Computed values

magnesia (MgO) (space group #225), boron-on-oxygen substitution (B_O), q = +3, off-site relaxation to a geometry resembling B_i + neighboring vacancy, w/o free-carrier scattering by HSE06 (partly with r²SCAN force constants) + T-matrix and Boltzmann transport (remark: the same calculation in r2SCAN missed its lab check on dopants that give free carriers; the defect's scattering is probably a little low) => lattice heat conductivity for 1 × 10¹⁷ defects per cubic centimetre at 300 K 54.8 W/(m·K), phonon heat conductivity for 1 × 10¹⁸ defects per cubic centimetre at 300 K 54.5 W/(m·K), lattice thermal conductivity at 300 K for a defect concentration of 1 × 10¹⁹ cm⁻³ 51.2 W/(m·K), κph (T = 300 K, N_def = 1 × 10²⁰ cm⁻³) 35.3 W/(m·K), κph (T = 300 K, n_def = 1 × 10²¹ cm⁻³) 14.7 W/(m·K)
amorphous Al2O3 film surface with an areal OH density of 7.2/nm², reaction O-H* + MoCp2H2 → O-MoH2(C5H5)* + CpH (MoCp2H2 = bis(cyclopentadienyl)dihydridomolybdenum) at a full inhibitor layer of acetylacetone (enol) (bound by Hacac + OH* → C5H7O2* + H2O; 3.6 per nm²), 1.11 nm² slab cell, gas phase at 10 Pa by transition-state theory on r²SCAN+rVV10 (remark: not checked against measurements; from a constrained structure, not a true saddle; one patch of a glass that a learned potential made; the final products' energy is unknown; the slab has a lower form; with estimated vibrations) => log10 of the site-normalized net reaction rate in s⁻¹ at 150 °C, with competing channels neglected -50.6, log10 of the site-normalized net reaction rate in s⁻¹ at 250 °C, with competing channels neglected -41.1, log10 of the site-normalized net reaction rate in s⁻¹ at 350 °C, with competing channels neglected -34.6
amorphous Ga2O3 (a-Ga2O3), Ga atom (bonded to 5 O; to 4 O without the defect; 2.32 Å from the defect) at interstitial H (charge +1; as a hydroxyl; nearest metals Ga at 2.3 Å, Ga at 2.3 Å, Ga at 2.8 Å, Ga at 2.8 Å and Ga at 3.2 Å) by r²SCAN (remark: such values missed their lab check; a learned potential made the glass) => nuclear quadrupole coupling constant C_Q of ⁷¹Ga -22.1 MHz, asymmetry ηQ of the quadrupole coupling tensor 0.57
amorphous InGaZnO4, O atom (bonded to 2 In, 1 Ga and 1 Zn; 2.81 Å from the defect) at interstitial H (charge +1; as a hydroxyl; nearest metals Ga at 2.5 Å, In at 2.7 Å, In at 2.8 Å, Ga at 3.1 Å and In at 3.1 Å) by LAK on r²SCAN geometries (remark: such values missed their lab check; a learned potential made the glass) => C_Q (e²qQ/h) of ¹⁷O 2.12 MHz
clean Ru(0001), Si atom (bonded to 3 Ru of the surface) of reacted SiI4 (split into Si (on Ru) and 4 × I (on Ru)), θ = 0.99 nm⁻² by PBEsol ΔSCF on r²SCAN+rVV10 geometries (remark: not checked against measurements; other products may be lower) => Si 2p3/2 chemical shift from silicon bonded to 4 I in the free SiI4 molecule, vacuum-referenced by adding the adsorbate-free surface's work function -4.77 eV
AlN(0001), with NH2 on three in four of the top Al atoms and NH3 on the rest, reaction N-H* + MoOCl4 → N-MoOCl3* + HCl, 1.00 nm² cell by rev-vdW-DF2//r²SCAN+rVV10 (remark: not checked against measurements; other bonds change too; the adsorbed by-product has given its proton to another atom; the polar slab has an unscreened field) => final-state energy with products adsorbed, relative to reactants at infinite separation -1.00 eV, desorption energy of the gaseous by-product 0.47 eV
Mo(NH2)(CO)4 bound to the (001) face of β-Mo2N terminated by both molybdenum and nitrogen by rev-vdW-DF2 => longest intra-adsorbate C-O bond length 1.34 Å, r(Mo–N) within the adsorbate 2.24 Å
gold (Au) (space group #225), boron interstitial (B_i) by r²SCAN (remark: not checked against measurements) => formation energy above that of the most favorable B site 0.00 eV
B-niobia (space group #15), molybdenum-on-niobium substitution (Mo_Nb) by r²SCAN with HSE06 band edges => ZPL (h⁺ capture at q = 0) 3.14 eV, Franck–Condon relaxation energy on hole trapping by the 0 charge state 0.77 eV, mean phonon energy ħω for hole capture at q = 0 82 meV, lower bound on the Huang–Rhys factor S for hole capture in charge state 0 9.3, classical hole capture barrier (q = 0) 1.83 eV, emission FWHM at 300 K for hole capture in charge state 0 0.62 eV
bare NiAl(110), C atom (bonded to H and 2 C, and to Ni of the surface; one of 2 alike) of intact adsorbed thiophene, coverage 1.08 per nm² by PBEsol ΔSCF on r²SCAN+rVV10 geometries (remark: its lab check passed, but had no case like this) => BE(C 1s) relative to the Fermi edge with single-line experimental calibration 284.53 eV
substitutional Sn on the Rh site 0.5 Å below the Si-terminated (011) surface of MnP-type RhSi, unit cell with b < a < c, Sn leaves the site during geometry optimization by BEEF-vdW on rescaled rev-vdW-DF2 geometries (remark: the same calculation in rev-vdW-DF2 missed its lab check on pure metals) => E_sub (Sn replacing Rh, solid α-Sn and solid Rh references) 1.36 eV
a-Si3N4 slab terminated by NH2 (4.3 nm⁻²) and NH (4.3 nm⁻²), reaction N-H* + MoCl5 → N-MoCl4* + HCl at a full inhibitor layer of 2,2,6,6-tetramethyl-3,5-heptanedione (enol) (bound by Hthd + NH2* → C11H19O2* + NH3; 1.7 per nm²), simulation cell cross-section 1.16 nm² by HSE06-D3(BJ)//r²SCAN+rVV10 (remark: not checked against measurements; its edge-sharing tetrahedra may be unusually reactive; one patch of a glass that a learned potential made; the by-product is still bonded; the slab has a lower form) => energy of the byproduct-bound intermediate relative to the separated reactants 0.79 eV
monoclinic hafnium dioxide (space group #14), fluorine-hydrogen pair (F_i–H_i), spin magnetic moments of 1 and 0 μB in charge states -1 and -2, respectively, metastable in charge state -1 by DD-r²SCAN (remark: one charge is never the lowest (negative U); the pair isn't bound at some charges; such values missed their lab check) => ΔE_rel at q = -1, initial geometry q = -2 1.73 eV, S (q = -1, from the q = -2 geometry) 49, effective phonon energy ħΩ in charge state -1, along the -1/-2 configuration coordinate 32 meV, ΔE_rel at q = -2, initial geometry q = -1 2.19 eV, S (q = -2, from the q = -1 geometry) 52, effective phonon energy ħΩ in charge state -2, along the -1/-2 configuration coordinate 39 meV
rutile TiO2 with 1 Ti replaced by Ba and 2 O by F in a supercell of 8 formula units, stress-free Imm2 phase, lowest-energy configuration sampled, parent rutile axes ordered a ≤ b by GGA-PBEsol (remark: the same calculation in r2SCAN+rVV10 missed its lab check; the rutile cell is partly reconstructed; undoped rutile TiO2 comes out much too soft) => soft-mode frequency (E ∥ a) 203 1/cm, frequency of the soft mode polarized along b 203 1/cm, frequency of the c-polarised soft phonon 106 1/cm, Δε_soft/ε_ion along a 0.32, soft-mode fraction of the ionic dielectric tensor component ε_ion,bb 0.32, soft-mode share of the c-axis lattice permittivity 0.12
CH2CH(ads) on TiSi(210) (Si-term., b < c < a) by RPBE//rev-vdW-DF2 (remark: the same calculation in rev-vdW-DF2 missed its lab check) => formation energy referenced to gas-phase CH4 and H2 2.48 eV
copper (Cu) (space group #225), P on Cu's site at the intrinsic stacking fault on (111) by PBEsol on r²SCAN geometries (remark: not checked against measurements) => ΔE_seg (site adjacent to the fault plane, nearest position, negative = segregation favored) -0.138 eV
gas-phase dissociative electron attachment e⁻ + CuF(vtms) → CuF⁻ + SiMe3(vinyl), vtms: vinyltrimethylsilane by B2GP-PLYP-D3(BJ)//ωB97X-D3(BJ) (remark: not checked against measurements) => thermochemical threshold at 0 K 0.89 eV
e + CHF2CN → H + CF2CN+ + 2e (dissociative ionization, gas phase), parent molecule: difluoroacetonitrile by r²SCAN-D4//ωB97X-D3(BJ) => thermochemical threshold at 0 K 13.34 eV
H interstitial in amorphous In-Zn-O (In:Zn = 1:3), sample #2, 153 atoms by HSE06 (relaxed in HSE06) + transition-state theory with r²SCAN prefactors (remark: a learned potential made the glass; the activation energy is too high, to judge by measurements) => log10 D (cm²/s) at 100 °C, q = +1 -20.8, log10 D (cm²/s) at 200 °C, q = +1 -16.5, log10 D (cm²/s) at 300 °C, q = +1 -13.7, log10 D (cm²/s) at 400 °C, q = +1 -11.7
polar orthorhombic (Pca21) ZrO2 with Mo on 6.25% of the cation sites and compensating vacancies on 3.12% of the cation sites, stress-free, one quasi-random Zr29Mo2O64 cell by HSE (remark: not checked against measurements) => unit-cell edge length a 5.314 Å, lattice constant b 5.044 Å, lattice parameter c 5.081 Å
precursor complex in the gas-phase ligand metathesis of TaF5 with Al(C2H5)3 giving Ta(C2H5)F4 and Al(C2H5)2F, multiplicity = 1 by PW6B95-D3(BJ)//ωB97X-D3(BJ) (remark: not checked against measurements) => H − H(separated reactants) at 298 K -50.8 kJ/mol
H interstitial in 1:2:1 (In:Ga:Zn) amorphous In-Ga-Zn oxide, realization no. 7 of the 171-atom cell, electron chemical potential at the CBM, atomic reference ½H2 by HSE06 (relaxed in HSE06) (remark: a learned potential made the glass; not checked against measurements; includes a lasting rearrangement of the glass) => defect formation energy at the lowest-energy site (q = -1, OH beside two trapped electrons) 0.31 eV
amorphous SiO2 film surface with an areal OH density of 4.1/nm², HfCl4 adsorbed on a full inhibitor layer of (3-aminopropyl)triethoxysilane (bound by APTES + H* → SiC7H18NO2* + C2H6O; 1.4 per nm²), less one molecule per cell,, simulation cell cross-section 1.45 nm² by r²SCAN+rVV10 (remark: not checked against measurements; one patch of a glass that a learned potential made; the slab has a lower form) => molecular adsorption energy, E(surface + molecule) − E(surface) − E(molecule) -1.82 eV
PF3_ads → PF2_ads + F_ads step on the Ru/Si-terminated surface of CsCl-type RuSi(110) by optB88-vdW//rev-vdW-DF2 (remark: the same calculation in rev-vdW-DF2 missed its lab check) => activation barrier relative to the adsorbed reactant 1.08 eV, transition-state energy relative to the gas-phase reactant -0.45 eV
γ-titanium monohydride (space group #131) by RPBE//rev-vdW-DF2 (remark: not checked against measurements) => enthalpy of formation at 298 K from solid Ti and H2 gas at 1 bar (harmonic approximation) -0.270 eV/atom
cubic diamond (carbon), chromium interstitial (Cr_i) by DD-RSH-CAM (remark: a lower state may be missing; less sure for a partly filled d or f shell; this method missed its lab check) => ε(+2/+1) − Ev 0.41 eV, Ec − ε(+2/+1) 5.15 eV, ε(+1/0) − Ev 1.59 eV, Ec − ε(+1/0) 3.97 eV, ε(0/−1) − Ev 3.85 eV, Ec − ε(0/−1) 1.71 eV
diffusive transport of carbon along the Σ5[001](310) symmetric tilt GB in molybdenum (bcc) by r²SCAN (remark: this method missed its lab check) => Q along [001] (formation + migration) 1.70 eV, Q along [1-30] (formation + migration) 1.70 eV, activation energy difference relative to bulk diffusion, along the easiest direction 0.38 eV, effective boundary activation energy with segregation, Qgb + E_seg, minus the bulk activation energy (lowest-Q direction) -1.93 eV
removal of one iodine atom from an isolated SiFBrI2 molecule to leave SiFBrI by ωB97M-V//ωB97X-D3(BJ) (remark: not checked against measurements) => BDE at 0 K 3.02 eV
elementary step *CH2CH → *C2H2 + *H over Sc/Si-terminated ScSi(010) (lattice parameters ordered c < a < b) by optB88-vdW//rev-vdW-DF2 (remark: the same calculation in rev-vdW-DF2 missed its lab check) => activation barrier relative to the adsorbed reactant 1.19 eV
amorphous In-Ga-Zn oxide (In:Ga:Zn = 3:1:1), O atom (bonded to 2 In and 2 Zn; 3.12 Å from the defect) at an O vacancy (charge 0; the missing O was bonded to 2 In, 1 Ga and 1 Zn; nearest metals In at 1.4 Å, Ga at 1.7 Å, Zn at 2.5 Å, In at 2.5 Å and In at 3.7 Å) by r²SCAN (remark: such values missed their lab check; a learned potential made the glass) => C_Q (e²qQ/h) of ¹⁷O 2.41 MHz, asymmetry ηQ of the quadrupole coupling tensor 0.89
Cd(OH) → Cd + OH (gas phase) by PBE0-D3(BJ)//ωB97X-D3(BJ) (remark: not checked against measurements) => BDE at 0 K 1.36 eV
AlN (wurtzite), Er content 16.7% of cation sites, no applied stress, one SQS realization with cell contents Al40Er8N48 by HSE (remark: this method missed its lab check; 4f levels left out) => calculated band gap (counting any defect levels) 4.73 eV